Relaxed structures from a DFT study of Cr on W's site at the 1/2⟨111⟩ edge dislocation in W (Im-3m)

They can include metastable forms and reference structures, such as a clean host or a free molecule. Learned potentials proposed many of the starting structures, and made any amorphous part.

The defect in the dipole's cell (CrW608, net moment 0.4 μB), relaxed in PBEsol with the first 431 atoms held:
609
Lattice="39.8148 0 0 0.4843 31.2347 -2.5757 0 0 7.7272" pbc="T T T"
W 19.298 15.622 -1.289
W 0.711 15.689 -1.291
W 3.355 15.82 -1.294
W 16.659 15.759 -1.286
W 6.01 15.929 -1.294
W 14.012 15.882 -1.284
W 8.679 15.984 -1.291
W 11.351 15.967 -1.287
W 0.592 20.234 -1.29
W 19.429 20.182 -1.291
W 3.272 20.339 -1.292
W 16.762 20.297 -1.286
W 5.967 20.417 -1.292
W 11.377 20.444 -1.288
W 14.076 20.389 -1.286
W 8.672 20.455 -1.29
W 3.152 24.807 -1.289
W 16.925 24.777 -1.291
W 5.909 24.88 -1.291
W 8.663 24.918 -1.29
W 11.415 24.911 -1.289
W 14.168 24.861 -1.289
W 40.011 29.091 -1.287
W 3.028 29.21 -1.289
W 17.08 29.177 -1.29
W 5.849 29.31 -1.29
W 14.257 29.289 -1.29
W 8.653 29.368 -1.291
W 11.45 29.361 -1.29
W 5.374 9.097 -0.057
W 7.901 9.272 -0.063
W 0.574 0.068 -0.001
W 17.627 0.074 -0.002
W 3.426 0.197 -0.001
W 14.772 0.211 -0.003
W 6.273 0.311 -0.003
W 11.928 0.324 0
W 9.102 0.365 -0.002
W 26.237 4.12 -0.001
W 29.012 4.095 0
W 31.789 4.123 0.001
W 23.455 4.192 0
W 34.573 4.195 0
W 20.657 4.295 0.002
W 37.372 4.295 -0.003
W 0.37 4.408 -0.006
W 17.84 4.415 0.005
W 3.21 4.536 -0.01
W 14.991 4.553 0.006
W 6.105 4.687 -0.01
W 12.079 4.715 -0.001
W 9.093 4.819 0
W 23.569 8.638 -0.002
W 26.292 8.576 -0.002
W 29.019 8.553 -0.001
W 31.748 8.574 0.001
W 34.474 8.634 0.002
W 20.855 8.729 0.001
W 37.193 8.722 -0.002
W 18.154 8.838 0.008
W 39.901 8.827 -0.008
W 2.76 8.949 -0.023
W 15.489 8.968 0.026
W 10.375 9.293 0.041
W 29.024 13.022 -0.001
W 31.713 13.048 0.002
W 23.664 13.137 -0.005
W 26.338 13.055 -0.004
W 34.39 13.124 0.003
W 37.052 13.234 0.002
W 21.007 13.252 -0.003
W 18.364 13.384 -0.001
W 39.701 13.363 0
W 2.523 13.502 -0.004
W 15.731 13.528 0.002
W 5.157 13.643 -0.005
W 7.801 13.742 -0.004
W 13.098 13.666 0.002
W 10.452 13.753 0
W 18.472 17.949 0.001
W 39.592 17.923 -0.003
W 2.43 18.047 -0.005
W 5.097 18.148 -0.005
W 15.82 18.071 0.002
W 7.779 18.21 -0.003
W 10.468 18.217 0
W 13.151 18.166 0.002
W 18.644 22.481 -0.005
W 2.308 22.552 -0.002
W 5.031 22.632 -0.004
W 15.933 22.578 -0.001
W 7.758 22.681 -0.003
W 10.486 22.687 -0.001
W 13.212 22.651 0
W 18.875 26.91 -0.005
W 2.158 26.983 0
W 16.072 27.02 -0.002
W 4.952 27.076 -0.002
W 7.733 27.134 -0.003
W 10.508 27.145 -0.002
W 13.285 27.104 -0.001
W 38.972 31.217 -0.001
W 12.895 9.13 0.063
W 7.845 6.914 1.249
W 22.458 2.027 1.288
W 36.509 2.071 1.286
W 19.623 2.152 1.289
W 39.346 2.193 1.285
W 2.385 2.325 1.284
W 16.77 2.29 1.288
W 13.895 2.44 1.286
W 5.261 2.468 1.286
W 8.141 2.579 1.282
W 11.014 2.568 1.288
W 28.098 6.325 1.287
W 30.85 6.332 1.288
W 22.591 6.436 1.289
W 25.346 6.362 1.287
W 33.605 6.383 1.288
W 19.829 6.534 1.292
W 36.365 6.465 1.286
W 17.058 6.646 1.3
W 39.13 6.564 1.281
W 2.091 6.674 1.271
W 4.908 6.789 1.259
W 14.248 6.765 1.31
W 11.331 6.902 1.325
W 25.418 10.831 1.284
W 28.12 10.79 1.286
W 30.826 10.796 1.288
W 33.528 10.847 1.29
W 22.728 10.913 1.284
W 36.219 10.936 1.29
W 20.054 11.022 1.287
W 38.894 11.047 1.287
W 17.401 11.149 1.293
W 1.731 11.175 1.279
W 4.355 11.326 1.27
W 14.775 11.3 1.302
W 6.958 11.479 1.267
W 9.565 11.543 1.288
W 12.173 11.461 1.306
W 22.818 15.442 1.283
W 36.124 15.464 1.291
W 20.178 15.576 1.285
W 38.766 15.598 1.287
W 1.592 15.734 1.284
W 17.539 15.714 1.289
W 14.896 15.844 1.292
W 4.239 15.86 1.281
W 12.24 15.945 1.29
W 6.899 15.955 1.283
W 9.57 15.986 1.287
W 1.483 20.271 1.284
W 17.653 20.261 1.288
W 4.169 20.369 1.283
W 6.868 20.435 1.285
W 12.278 20.431 1.289
W 14.973 20.361 1.29
W 9.574 20.457 1.287
W 1.309 24.746 1.289
W 17.845 24.745 1.283
W 4.072 24.835 1.286
W 15.086 24.836 1.286
W 6.828 24.898 1.285
W 9.58 24.921 1.286
W 12.332 24.899 1.287
W 1.141 29.131 1.288
W 18.025 29.135 1.285
W 3.97 29.246 1.286
W 6.786 29.336 1.285
W 12.383 29.343 1.285
W 15.196 29.255 1.286
W 9.586 29.374 1.285
W 3.644 8.994 2.544
W 6.228 9.16 2.504
W 8.746 9.3 2.54
W 18.579 0.028 2.575
W 1.525 0.112 2.575
W 4.377 0.238 2.574
W 15.724 0.166 2.573
W 7.218 0.338 2.571
W 12.874 0.291 2.574
W 10.042 0.362 2.574
W 27.163 4.106 2.575
W 29.937 4.099 2.576
W 32.716 4.143 2.576
W 24.384 4.164 2.575
W 35.505 4.226 2.575
W 21.591 4.258 2.577
W 38.308 4.331 2.572
W 1.313 4.449 2.568
W 18.781 4.373 2.579
W 15.946 4.505 2.583
W 4.167 4.583 2.566
W 7.089 4.737 2.574
W 13.058 4.661 2.581
W 10.076 4.81 2.566
W 24.476 8.614 2.573
W 27.2 8.563 2.574
W 29.928 8.555 2.576
W 32.656 8.59 2.577
W 21.758 8.696 2.575
W 35.381 8.661 2.577
W 19.052 8.8 2.581
W 38.098 8.755 2.572
W 0.982 8.865 2.564
W 16.375 8.921 2.593
W 13.754 9.07 2.625
W 11.222 9.255 2.642
W 27.232 13.038 2.573
W 29.921 13.024 2.576
W 24.554 13.105 2.571
W 32.607 13.068 2.578
W 21.891 13.211 2.572
W 35.28 13.158 2.579
W 19.244 13.339 2.574
W 37.936 13.276 2.577
W 0.766 13.408 2.574
W 16.608 13.479 2.577
W 3.401 13.55 2.571
W 13.976 13.623 2.578
W 6.037 13.683 2.571
W 11.336 13.732 2.577
W 8.685 13.758 2.573
W 19.353 17.905 2.576
W 0.66 17.966 2.572
W 16.705 18.033 2.577
W 3.317 18.084 2.57
W 14.043 18.138 2.578
W 5.99 18.174 2.571
W 8.675 18.219 2.573
W 11.364 18.205 2.576
W 0.498 22.487 2.577
W 16.838 22.548 2.574
W 3.215 22.581 2.572
W 14.12 22.63 2.576
W 5.939 22.653 2.572
W 8.667 22.688 2.573
W 11.395 22.68 2.575
W 3.09 27.016 2.574
W 17.005 26.986 2.572
W 5.88 27.1 2.573
W 8.658 27.144 2.573
W 11.433 27.137 2.574
W 14.212 27.08 2.574
W 20.015 31.216 2.575
W 3.022 6.712 3.841
W 5.87 6.835 3.829
W 5.223 11.382 3.842
W 7.826 11.514 3.846
W 20.57 2.109 3.864
W 37.454 2.111 3.861
W 0.48 2.236 3.86
W 17.724 2.243 3.864
W 3.342 2.372 3.86
W 14.856 2.39 3.862
W 6.223 2.512 3.862
W 11.973 2.532 3.86
W 9.099 2.584 3.859
W 26.263 6.345 3.862
W 29.015 6.322 3.863
W 31.768 6.345 3.864
W 23.51 6.408 3.863
W 34.524 6.407 3.863
W 20.75 6.499 3.866
W 37.286 6.497 3.86
W 0.238 6.599 3.854
W 17.984 6.607 3.872
W 15.193 6.724 3.884
W 8.96 6.919 3.85
W 12.319 6.864 3.899
W 26.318 10.813 3.861
W 29.022 10.786 3.862
W 31.728 10.808 3.864
W 23.624 10.882 3.859
W 34.427 10.874 3.866
W 20.943 10.983 3.861
W 37.113 10.971 3.865
W 18.283 11.105 3.866
W 39.78 11.088 3.86
W 2.609 11.222 3.852
W 15.648 11.246 3.874
W 13.041 11.413 3.883
W 10.437 11.53 3.874
W 21.058 15.53 3.86
W 37.005 15.508 3.865
W 39.646 15.643 3.862
W 18.419 15.668 3.863
W 2.473 15.778 3.858
W 15.778 15.802 3.867
W 5.124 15.897 3.857
W 13.127 15.916 3.867
W 7.788 15.974 3.86
W 10.46 15.981 3.864
W 18.542 20.222 3.863
W 2.377 20.306 3.859
W 15.868 20.331 3.865
W 5.068 20.395 3.859
W 7.77 20.447 3.861
W 13.178 20.412 3.865
W 10.476 20.453 3.863
W 2.231 24.778 3.863
W 16.005 24.808 3.861
W 4.99 24.859 3.861
W 7.746 24.911 3.861
W 10.498 24.919 3.862
W 13.25 24.882 3.862
W 18.971 29.092 3.86
W 2.086 29.171 3.863
W 16.137 29.217 3.861
W 4.91 29.28 3.861
W 13.319 29.319 3.861
W 7.72 29.356 3.861
W 10.518 29.371 3.861
W 16.676 0.12 5.149
W 5.325 0.277 5.149
W 13.822 0.253 5.149
W 8.161 0.356 5.148
W 36.438 4.259 5.149
W 39.246 4.369 5.146
W 2.259 4.491 5.142
W 5.133 4.634 5.141
W 11.078 4.768 5.137
W 25.384 8.593 5.149
W 39.001 8.79 5.146
W 1.873 8.905 5.135
W 4.513 9.043 5.108
W 7.064 9.223 5.073
W 28.128 13.027 5.149
W 25.445 13.078 5.147
W 22.777 13.173 5.147
W 20.125 13.295 5.148
W 1.645 13.455 5.149
W 4.278 13.598 5.146
W 6.918 13.717 5.147
W 38.711 17.879 5.149
W 1.544 18.008 5.147
W 4.206 18.118 5.146
W 6.884 18.195 5.147
W 17.742 22.515 5.148
W 4.122 22.608 5.147
W 6.848 22.669 5.148
W 17.939 26.949 5.147
W 6.806 27.119 5.148
W 9.583 27.148 5.149
W 15.141 27.052 5.149
W 39.438 0.025 5.15
W 2.475 0.155 5.151
W 10.984 0.347 5.151
W 25.311 4.14 5.151
W 28.088 4.098 5.151
W 30.863 4.108 5.152
W 22.524 4.224 5.152
W 33.644 4.167 5.151
W 19.72 4.334 5.154
W 16.896 4.459 5.158
W 14.028 4.606 5.156
W 8.095 4.783 5.159
W 28.11 8.556 5.15
W 30.838 8.562 5.152
W 33.565 8.611 5.153
W 22.663 8.666 5.15
W 36.287 8.69 5.151
W 19.952 8.763 5.154
W 17.263 8.878 5.163
W 14.616 9.017 5.187
W 12.057 9.2 5.225
W 9.556 9.3 5.156
W 30.817 13.033 5.152
W 33.499 13.094 5.154
W 36.167 13.195 5.154
W 38.819 13.319 5.152
W 17.486 13.431 5.151
W 14.854 13.577 5.154
W 12.218 13.703 5.154
W 9.568 13.762 5.15
W 20.233 17.86 5.15
W 17.589 17.992 5.153
W 14.932 18.106 5.154
W 9.572 18.221 5.15
W 12.259 18.189 5.153
W 1.403 22.52 5.151
W 15.027 22.606 5.151
W 9.577 22.69 5.15
W 12.304 22.668 5.151
W 1.223 26.947 5.152
W 4.022 27.047 5.15
W 12.358 27.123 5.15
W 20.968 31.17 5.151
W 35.567 2.032 6.438
W 21.515 2.067 6.44
W 18.675 2.197 6.44
W 38.399 2.151 6.436
W 1.431 2.28 6.436
W 15.814 2.339 6.439
W 4.301 2.42 6.437
W 12.933 2.49 6.436
W 7.182 2.55 6.436
W 10.057 2.582 6.439
W 27.181 6.332 6.438
W 29.933 6.325 6.439
W 24.428 6.383 6.439
W 32.686 6.362 6.44
W 35.444 6.435 6.438
W 21.671 6.467 6.441
W 38.208 6.53 6.435
W 1.163 6.636 6.426
W 18.907 6.569 6.446
W 3.961 6.749 6.413
W 6.849 6.882 6.393
W 27.219 10.799 6.437
W 29.924 10.788 6.439
W 32.629 10.825 6.441
W 21.835 10.947 6.436
W 24.52 10.855 6.435
W 35.324 10.903 6.442
W 38.005 11.008 6.439
W 0.849 11.131 6.433
W 19.167 11.063 6.44
W 16.523 11.196 6.447
W 3.483 11.273 6.424
W 6.089 11.435 6.417
W 8.694 11.537 6.429
W 21.938 15.485 6.435
W 37.886 15.553 6.44
W 16.128 6.685 6.456
W 13.293 6.811 6.466
W 10.273 6.922 6.451
W 13.906 11.357 6.457
W 11.304 11.501 6.455
W 29.904 19.725 -1.276
W 27.301 19.757 -1.303
W 32.508 19.808 -1.269
W 24.694 19.89 -1.308
W 22.076 20.048 -1.297
W 35.116 19.967 -1.275
W 37.749 20.11 -1.284
W 28.297 24.328 -1.293
W 25.295 24.433 -1.317
W 34.63 24.49 -1.263
W 22.465 24.558 -1.307
W 37.432 24.605 -1.276
W 0.387 24.712 -1.285
W 19.688 24.674 -1.297
W 28.536 28.653 -1.291
W 31.405 28.677 -1.282
W 25.66 28.753 -1.288
W 34.288 28.814 -1.287
W 22.78 28.905 -1.29
W 19.919 29.047 -1.291
W 37.161 28.96 -1.286
W 31.732 24.352 -1.24
W 26.545 22.05 -0.075
W 26.383 17.547 -0.004
W 29.03 17.492 -0.001
W 31.677 17.531 0.003
W 34.317 17.643 0.002
W 23.745 17.668 -0.005
W 21.112 17.813 -0.002
W 36.952 17.785 0.001
W 29.05 22.015 0.01
W 23.981 22.227 -0.036
W 34.09 22.194 0.044
W 36.726 22.335 0.015
W 21.334 22.365 -0.014
W 39.411 22.451 0.004
W 30.472 26.417 0.009
W 27.507 26.477 0.012
W 24.564 26.637 -0.007
W 33.453 26.597 0.01
W 36.333 26.748 0.008
W 21.698 26.785 -0.009
W 39.163 26.873 0.003
W 27.611 30.893 -0.002
W 30.432 30.879 0.002
W 24.773 30.99 0
W 33.266 30.959 0.001
W 21.919 31.124 0
W 36.117 31.084 -0.001
W 31.545 22.016 0.075
W 26.271 24.379 1.249
W 25.277 1.924 1.288
W 28.078 1.869 1.288
W 30.874 1.884 1.288
W 33.683 1.959 1.288
W 25.471 15.33 1.283
W 28.137 15.266 1.285
W 30.807 15.273 1.29
W 33.471 15.347 1.292
W 28.168 19.736 1.273
W 30.77 19.746 1.304
W 25.56 19.834 1.266
W 33.377 19.856 1.308
W 22.951 19.998 1.275
W 35.99 20.017 1.298
W 20.314 20.138 1.283
W 38.632 20.153 1.29
Cr 29.578 24.384 1.294
W 32.713 24.397 1.323
W 23.4 24.519 1.265
W 35.571 24.528 1.308
W 20.611 24.636 1.277
W 38.357 24.642 1.296
W 29.493 28.645 1.29
W 26.622 28.708 1.289
W 32.365 28.72 1.287
W 23.738 28.855 1.286
W 35.249 28.865 1.289
W 20.87 29.001 1.285
W 38.113 29.005 1.289
W 27.381 21.992 2.509
W 24.846 22.175 2.526
W 27.264 17.519 2.572
W 29.912 17.494 2.576
W 24.624 17.623 2.571
W 32.558 17.562 2.578
W 35.196 17.689 2.578
W 21.99 17.765 2.573
W 37.831 17.832 2.575
W 29.866 22.017 2.583
W 32.383 22.073 2.65
W 34.96 22.244 2.607
W 22.223 22.322 2.557
W 19.545 22.443 2.569
W 37.617 22.376 2.586
W 28.528 26.402 2.566
W 31.493 26.493 2.57
W 25.533 26.582 2.566
W 22.647 26.739 2.566
W 34.421 26.651 2.583
W 37.28 26.792 2.582
W 19.813 26.87 2.57
W 40.101 26.911 2.578
W 28.554 30.875 2.575
W 31.375 30.898 2.579
W 25.721 30.951 2.575
W 34.215 30.999 2.576
W 22.871 31.078 2.576
W 37.068 31.128 2.574
W 26.43 19.789 3.844
W 23.824 19.946 3.848
W 27.254 24.339 3.82
W 24.344 24.479 3.838
W 21.536 24.598 3.849
W 26.213 1.899 3.864
W 29.01 1.867 3.864
W 31.808 1.904 3.864
W 23.399 1.989 3.864
W 34.623 1.994 3.863
W 26.359 15.303 3.859
W 29.027 15.262 3.862
W 31.696 15.291 3.866
W 23.702 15.402 3.858
W 34.356 15.383 3.868
W 29.036 19.721 3.855
W 31.636 19.773 3.88
W 34.245 19.911 3.881
W 21.196 20.094 3.857
W 36.867 20.065 3.87
W 39.518 20.194 3.863
W 30.73 24.333 3.876
W 33.683 24.448 3.891
W 36.504 24.567 3.88
W 18.767 24.71 3.857
W 39.28 24.678 3.869
W 27.582 28.666 3.858
W 30.45 28.655 3.869
W 24.699 28.803 3.862
W 33.328 28.766 3.865
W 36.205 28.913 3.865
W 21.824 28.954 3.861
W 39.062 29.048 3.865
W 28.147 17.501 5.149
W 25.503 17.583 5.148
W 22.867 17.717 5.147
W 28.227 21.961 5.107
W 25.705 22.118 5.09
W 23.108 22.276 5.124
W 20.442 22.405 5.141
W 29.495 26.414 5.15
W 26.512 26.526 5.146
W 23.601 26.691 5.142
W 20.754 26.829 5.144
W 26.668 30.916 5.148
W 30.795 17.509 5.153
W 33.437 17.601 5.153
W 36.074 17.738 5.154
W 30.702 21.976 5.208
W 33.228 22.141 5.209
W 35.839 22.291 5.174
W 38.512 22.414 5.158
W 32.478 26.542 5.161
W 35.381 26.702 5.16
W 38.223 26.833 5.156
W 29.493 30.871 5.152
W 32.319 30.923 5.155
W 23.823 31.033 5.152
W 35.166 31.041 5.151
W 38.019 31.172 5.15
W 27.146 1.88 6.44
W 29.942 1.871 6.44
W 32.745 1.929 6.44
W 24.339 1.954 6.439
W 27.247 15.28 6.436
W 29.917 15.264 6.44
W 32.584 15.316 6.443
W 24.586 15.364 6.434
W 35.24 15.422 6.443
